Computed values

| Crystal | Symmetry | System | Functional | Remark | Result |
|---|---|---|---|---|---|
| monoclinic Ta₂AlLuO₈ | P2 | - | MACE-MPA-0 (machine-learned potential) | - | elastic Debye temperature 409.6 K |
| BaAu2AgGa | I-4m2 | - | DFT (r2SCAN) | - | lattice constant a 4.509 Å; lattice constant c 11.75 Å; density 9.854 g/cm³; mean distance to the nearest neighbour 2.879 Å; shortest distance between two atoms 2.729 Å |
| Ti5Ni5Ge6 | Pm | neutral Ti-on-Ni antisite (site 4 of 4), 32-atom cell | DFT (PBEsol) | - | density of states within about 0.4 eV of the Fermi level 0.737 states/eV per atom |
| (010)-oriented monoclinic NbHf₂Sc₃N₆ surface | C2/m | 4.7-Å-thick slab | DFT (r2SCAN) | - | surface energy 3.18 J/m² |
| Zr2PdNi3Al2 | P3m1 | Ga substituting for Al (next to 3 Ni and 3 Pd), 1 in 8 | DFT (r2SCAN) | - | density of states within about 0.4 eV of the Fermi level 0.572 states/eV per atom |
| tetragonal Bi₂Pd₉Hf | P4/mmm | neutral v_{Pd} center (site 4 of 4), simulation box of 24 atoms | DFT (r2SCAN) | - | density of states within about 0.4 eV of the Fermi level 0.477 states/eV per atom |
| orthorhombic Zr₃HfP₃O | Immm | - | MACE-MPA-0 (machine-learned potential) | doubtful: the cell and its end members may not have kept one structure | energy of mixing from Zr4P3O and Hf4P3O in the Cmmm structure -10.43 meV/atom |
| Pd2Ni3 | R-3m | - | EAM (force field) | - | shear modulus (Hill average) 54.19 GPa; Young's modulus (Hill average) 145.2 GPa; elastic constant C11 236.5 GPa; elastic constant C12 113.6 GPa; elastic constant C13 98.48 GPa; elastic constant C33 262.7 GPa |
| VMoS₄ | - | neutral vanadium on the molybdenum site in a sheet, 36-atom cell, μi = μi(pure element) | hybrid DFT (HSE06) | doubtful: it includes the strain energy of another functional's geometry | formation energy -0.12 eV |
| HgTi | - | (101)-oriented film, around 14 angstroms thick, outermost mercury swapped out for palladium | HSE12 | - | calculated band gap 0.00 eV |
| monoclinic CaSrBa₂Se₃S | Pm | - | hybrid DFT (HSE06) | doubtful | electron effective mass 0.42 electron masses |
| In2O3 | C2/m | - | DFT (r2SCAN) | - | hole mass (harmonic mean over directions) 1.224 m_e |